DFT results

PdAs2O6 [P-31m], substrate: sapphire(0001)
functional: r2SCAN meta-GGA
strain at the best simple match to sapphire(0001): 1.7 %
strain at the best match to sapphire(0001) that keeps its symmetry: 1.7 %
strain at the best simple match to sapphire(0001) that keeps its symmetry: 1.7 %
smallest cell that fits sapphire(0001) within 2%: 20 Å²